We ran DFT (r2SCAN) on ZrMn3Pd12 in P4/mmm and found that its volume per atom is 15.2 Å^3/atom. We ran r2SCAN+rVV10 on Hf2AsTe2 in R-3m and found that its volume per atom is 25.8 Å^3/atom. We ran r2SCAN+rVV10 on Hf3ZnN in Cmcm and found that its volume per atom is 16.1 Å^3/atom. When orthorhombic scandium cobalt germanide ScCoGe in Pnma is calculated with DFT (r2SCAN), the volume per atom is 15.4 Å^3/atom. When tetragonal LaSbTe in P4/nmm is calculated with r2SCAN+rVV10, the volume per atom is 31.1 Å^3/atom. When hexagonal La$_{2}$Si$_{3}$O$_{9}$ in P6$_{3}$/m is calculated with hybrid DFT (HSE06), the volume per atom is 14.8 Å^3/atom. We ran r2SCAN+rVV10 on orthorhombic rubidium molybdenum selenide Rb$_{2}$MoSe$_{4}$ in Pnma and found that its volume per atom is 32.6 Å^3/atom. We ran DFT (r2SCAN) on orthorhombic hafnium iron silicide HfFeSi in Pnma and found that its volume per atom is 14.9 Å^3/atom.